Computed values

Q: What does r2SCAN meta-GGA give for BaCaMnCoO5 in I4/mmm (+1% uniaxial strain along [001])?
A: The total magnetic moment per atom is 0.78 Bohr magnetons per atom.

Task: estimate the r2SCAN meta-GGA result for orthorhombic InGa3Al2N6 in C222, no. 21 (-3% (001) biaxial strain).
Answer: lowest ω_opt(Γ) (< 0 if imaginary) 153.8 cm⁻¹, mean clamped-ion dielectric constant 5.218 and n_avg (long-wavelength limit, mean over directions) 2.284

Q: What does r2SCAN meta-GGA give for Sn5Cd2Se3Te4 in Imm2 (on the lattice of Sn5Zn2Se3Te4)?
A: The DOS within ~0.4 eV of EF is 0.153 states/eV per atom.

Task: estimate the PET-OMat-S (machine-learned potential) result for tetragonal MgZrAg in P4/nmm, no. 129.
Answer: formation energy per atom -0.15 eV per atom

Q: What does CHGNet 0.3.0 (machine-learned potential) give for cubic MnPtPdSn in F-43m, no. 216 (at a pressure of 4 GPa)?
A: The mean atomic volume is 16.3 Å^3/atom.

Task: estimate the r2SCAN meta-GGA result for trigonal YGeTaO6 in P312, no. 149 (-3% (0001) biaxial strain, out-of-plane dimension fixed).
Answer: median of the energy distribution of optical transitions 10.09 eV, E_strained − E_unstrained 36.50 meV atom⁻¹ and average in-plane stress (tensile positive) -16.45 GPa

Task: estimate the LDA (VWN) result for orthorhombic MnFeGe in Pmmn, no. 59 (at a pressure of 8 GPa).
Answer: DOS within ~0.2 eV of EF 0.668 states/eV per atom, spin polarization around the Fermi energy -32.81 % and largest on-site spin moment 2.599 μ_B

Q: What does r2SCAN meta-GGA give for orthorhombic Ba2Pd3O5 in Cmmm, no. 65 (at a pressure of 20 GPa)?
A: The a is 4.007 Å, the cell parameter along the b axis is 20.22 Å, the c-axis lattice parameter is 3.348 Å, the ρ is 8.249 g/cm³, the mean nearest-neighbour distance is 2.108 Å and the smallest first-neighbour distance of oxygen is 1.972 Å.

Task: estimate the HSE06+D3(BJ) result for orthorhombic VNb2WSe8 in Pmm2, no. 25.
Answer: mean atomic volume 19.8 Å^3/atom

Q: What does MACE-MPA-0 (machine-learned potential) give for cubic Ti4Nb4Ta4CoCu3 in P-43m, no. 215 (remark: without LO-TO splitting)?
A: The maximum zone-center phonon frequency (no LO-TO splitting) is 206 cm⁻¹.

Task: estimate the PET-OMAD-S (machine-learned potential) result for monoclinic Sc6AlGaN8 in C2, no. 5.
Answer: mean atomic volume 10.6 Å^3/atom

Task: estimate the HSE06 hybrid DFT result for SrMnAlIn2 in P4/mmm (remark: not the ground state; doubtful).
Answer: DOS within ~0.2 eV of EF 0.181 states/eV per atom

Task: estimate the TPSS result for Cd2AsCl in R3m (remark: doubtful: it includes the strain energy of another functional's geometry).
Answer: formation energy per atom -0.33 eV per atom

Task: estimate the MACE-MPA-0 (machine-learned potential) result for TbInS2 in R-3m.
Answer: bulk elastic modulus 35 GPa

Task: estimate the HSE06 hybrid DFT result for monoclinic Pd6Au5Ag in P2/m, no. 10.
Answer: theoretical electronic band gap 0.00 eV

Q: What does HSE06 hybrid DFT give for monoclinic elemental silicon in C2/m, no. 12?
A: The lowest ω_opt(Γ) (< 0 if imaginary) is 101.1 cm⁻¹.